Computed values

LAK on r²SCAN geometries run on a-InGaZnO₄, Ga atom (bonded to 4 O; 3.50 Å from the defect) at an O vacancy holding two H (charge +2; as one H on metal and a hydroxyl; the missing O was bonded to 1 Ga and 3 Zn; nearest metals Zn at 1.8 Å, Zn at 1.9 Å, Zn at 2.7 Å, Ga at 3.1 Å and In at 3.4 Å) (remark: such values missed their lab check; a learned potential made the glass) finished: nuclear quadrupole coupling constant C_Q of ⁷¹Ga = -11.4 MHz